{"compound": "amorphous InGaZnO4 cooled from the melt at 3 K/ps", "system": "In atom (bonded to 5 O; 3.80 Å from the defect) at an O vacancy holding one H (charge -1; as H on metal; the missing O was bonded to 1 In, 1 Ga and 2 Zn; nearest metals Ga at 1.7 Å, Zn at 1.9 Å, In at 2.4 Å, Zn at 2.5 Å and Ga at 3.5 Å)", "method": "LAK on r2SCAN geometries", "remark": "such values missed their lab check, which had only other elements; a learned potential made the glass; it may ionize in a larger cell; metals trap two of the electrons, and in HSE06 such forms are almost never as stable as charge +1", "C_Q(¹¹⁵In) [MHz]": -226}